Computed values

According to PBEsol, Cs2RbRhF6 [No. 148] has an ε_s of 8.5.